With r2SCAN meta-GGA, we obtain for As4 Ta5 (I4/m) an interband ε2 (0.5 eV) of 56, an interband ε2 (0.75 eV) of 48, an interband ε2 (1 eV) of 32, an interband ε2 (1.25 eV) of 27, an interband ε2 (1.5 eV) of 28 and an interband ε2 (2 eV) of 17.
With r2SCAN meta-GGA, we obtain for Ca2 Ga3 Pt1 (Cm) an interband ε2 (3 eV) of 12 and an interband ε2 (5 eV) of 5.9.